1. Sc6MnGa5 [Immm]: DFT-r2SCAN electron occupation of the 4p subshell per gallium atom 2.5, centroid of the occupied Ga 4p PDOS (E_F = 0) -2.46 eV
2. Tl3Zn2Cl2F5 [No. 139]: r2SCAN+rVV10 electron occupation of the 6s subshell per thallium atom 1.9, VBM-referenced center of mass of the occupied Tl 6s partial DOS -2.99 eV, electron occupation of the 6p subshell per thallium atom 0.5, VBM-referenced center of mass of the occupied Tl 6p partial DOS -3.88 eV, electron occupation of the 3d subshell per zinc atom 10, VBM-referenced center of mass of the occupied Zn 3d partial DOS -5.47 eV
3. Ir2Si [Pnma]: DFT-r2SCAN electron occupation of the 5d subshell per iridium atom 8.0, centroid of the occupied Ir 5d PDOS (E_F = 0) -3.77 eV, electron occupation of the 3p subshell per silicon atom 2.7, centroid of the occupied Si 3p PDOS (E_F = 0) -5.72 eV
4. AuGeAs [No. 5]: DFT-r2SCAN electron occupation of the 4s subshell per arsenic atom 1.7, VBM-referenced center of mass of the occupied As 4s partial DOS -11.33 eV, electron occupation of the 4p subshell per arsenic atom 3.5, VBM-referenced center of mass of the occupied As 4p partial DOS -3.67 eV
5. Cd2PbAs2 [No. 164]: r2SCAN+rVV10 electron occupation of the 4d subshell per cadmium atom 10, centroid of the occupied Cd 4d PDOS (E_F = 0) -9.17 eV, electron occupation of the 6s subshell per lead atom 1.9, centroid of the occupied Pb 6s PDOS (E_F = 0) -7.99 eV, electron occupation of the 6p subshell per lead atom 1.8, electron occupation of the 4s subshell per arsenic atom 1.8
6. LaY4Bi5 [No. 71]: r2SCAN+rVV10 electron occupation of the 5d subshell per lanthanum atom 2.0, electron occupation of the 4f subshell per lanthanum atom 0.2, centroid of the occupied La 4f PDOS (E_F = 0) -1.42 eV, electron occupation of the 4d subshell per yttrium atom 1.9, electron occupation of the 6s subshell per bismuth atom 1.6, centroid of the occupied Bi 6s PDOS (E_F = 0) -10.70 eV
7. BaPd2Sn2 [No. 12]: DFT-r2SCAN electron occupation of the 5p subshell per tin atom 2.9, centroid of the occupied Sn 5p PDOS (E_F = 0) -2.58 eV
8. Na5PuO5 [No. 12]: r2SCAN+U electron occupation of the 6d subshell per plutonium atom 1.7, VBM-referenced center of mass of the occupied Pu 6d partial DOS -2.87 eV, electron occupation of the 5f subshell per plutonium atom 4.7, VBM-referenced center of mass of the occupied Pu 5f partial DOS -1.34 eV, electron occupation of the 2p subshell per oxygen atom 5.0, VBM-referenced center of mass of the occupied O 2p partial DOS -1.85 eV